Within r²SCAN, TmMoO4F (P21/c, no. 14) is found to have a B0 of 100 GPa.

Ca2Au3Sn5 (Cmc21, no. 36) was studied in r²SCAN, where its N(EF) equals 0.35 per eV per atom.

Within r²SCAN, Sc3RhO (I4/mcm, no. 140) is found to have an imaginary part of the interband dielectric function at 3 eV of 11 and an imaginary part of the interband dielectric function at 5 eV of 7.6.

Within r²SCAN, CaIrIn3Ga (Pmma) is found to have a real permittivity ε′ at 633 nm of 3.2 and an imaginary part of the dielectric function at 633 nm of 34.

HoMn2Si2 (I4/mmm) was studied in r²SCAN, where its Mn–Si nearest-neighbor distance equals 2.38 Å and its Ho–Si nearest-neighbor distance equals 2.99 Å.

ordered Ba0.5Sr0.5AuBi (P-3m1, no. 164) was studied in r²SCAN+rVV10, where its real permittivity ε′ at 633 nm equals 17 and its imaginary part of the dielectric function at 633 nm equals 23.

Within r²SCAN, SmZrF7 (P21, no. 4) is found to have a Zr-site Vzz of 1.87 ×10²¹ V/m², an EFG asymmetry (Zr) of 0.77, a magnitude of the Zr quadrupole coupling constant of 7.94 MHz and a maximum zirconium nuclear quadrupole resonance (NQR) frequency of 2.18 MHz.

Within r²SCAN, AlMoSbO6 (P-31c, no. 163) is found to have an O-site Vzz of -7.79 ×10²¹ V/m², an EFG asymmetry (O) of 0.96, a magnitude of the O quadrupole coupling constant of 4.82 MHz and a maximum oxygen nuclear quadrupole resonance (NQR) frequency of 1.28 MHz.

Within r²SCAN, V2WCr3 (Cmmm) (remark: metallic, and in good metals electrons carry most of the heat) is found to have a B/G of 2.23, a longitudinal wave velocity of 5.37 km/s, a vt of 2.84 km/s, an average acoustic velocity of 3.18 km/s, a Debye temperature (ΘD) of 402 K and a minimum lattice contribution to the thermal conductivity of 1.1 W/(m K).

Sc3AuZn (Cmcm, no. 63) was studied in r²SCAN, where its Sc–Zn nearest-neighbor distance equals 2.86 Å and its Sc–Au nearest-neighbor distance equals 2.90 Å.

Within r²SCAN, MgZrPd2Ga2 (P-3m1, no. 164) is found to have an average volume per atom of 17 Å³/atom.

Within r²SCAN, Ba2P2O7 (P1) is found to have a ⟨V_Bader⟩(Ba) of 24.0 Å^3, a ⟨V_Bader⟩(P) of 2.9 Å^3 and a ⟨V_Bader⟩(O) of 16.3 Å^3.

La3Cu4Al2 (C2/m, no. 12) was studied in r²SCAN, where its formation energy from the elements equals -0.3 eV/atom.

Within r²SCAN, Sr2Cu3AgSn4 (P-4m2, no. 115) is found to have a 5p-projected electron count per Sn site in the occupied bands of 3.3 and a centre of gravity of the occupied Sn 5p states with respect to the Fermi energy of -2.55 eV.

Within r²SCAN, GaAl2B28 (P1, no. 1) is found to have an elastic tensor component C44 of 197 GPa, an elastic tensor component C55 of 198 GPa, an elastic tensor component C66 of 167 GPa, an elastic tensor component C14 of -40.5 GPa, an elastic tensor component C15 of -44.0 GPa and an elastic tensor component C16 of -16.3 GPa.

Ta2Nb4In3C3 (C2/c, no. 15) was studied in r²SCAN, where its formation energy from the elements equals -0.5 eV/atom.

Within r²SCAN, Sc4SiTe3 (I4/mmm) is found to have an intraband plasma frequency of 3.48 eV, a square root of the mean-square Fermi velocity of 4.92 ×10⁵ m/s, a product of electrical resistivity ρ and carrier mean free path λ of 20.9 ×10⁻¹⁶ Ω m², a smallest principal plasma frequency of 2.20 eV, a largest principal plasma frequency of 3.96 eV and a resistivity–mean free path product along the best axis of 16.6 ×10⁻¹⁶ Ω m².

Within r²SCAN, CoSn3 (P21/m) is found to have a Co-site Vzz of -3.10 ×10²¹ V/m², an EFG asymmetry (Co) of 0.57, a magnitude of the Co quadrupole coupling constant of 31.5 MHz and a maximum cobalt nuclear quadrupole resonance (NQR) frequency of 6.52 MHz.

LaAuInGa2 (Imm2, no. 44) was studied in r²SCAN, where its real permittivity ε′ at 633 nm equals -2.1 and its imaginary part of the dielectric function at 633 nm equals 26.

Within r²SCAN+rVV10, C8H19N2O2PS2 (P-1, no. 2) is found to have a ⟨V_Bader⟩(C) of 8.7 Å^3, a ⟨V_Bader⟩(H) of 6.4 Å^3, a ⟨V_Bader⟩(P) of 4.4 Å^3, a ⟨V_Bader⟩(O) of 13.8 Å^3, a ⟨V_Bader⟩(N) of 14.0 Å^3 and a ⟨V_Bader⟩(S) of 33.4 Å^3.

Zr3Te4 (P63/m) was studied in r²SCAN+rVV10, where its real permittivity ε′ at 633 nm equals 5.2 and its imaginary part of the dielectric function at 633 nm equals 9.6.

Within r²SCAN shifted to the HSE06 gap, double perovskite Sr2DyNbO6 is found to have a refractive index at 589 nm for light polarized nearly perpendicular to the ab plane of 2.05, a refractive index n along [010] at λ = 589 nm of 2.05 and a RI at 589 nm (vibration direction 9° from a) of 2.06.

Within r²SCAN+rVV10, La5SiBi2 (Pnma, no. 62) is found to have an average volume per atom of 33 Å³/atom.

Co5Pt (Cmmm, no. 65) was studied in r²SCAN, where its B0 equals 209 GPa.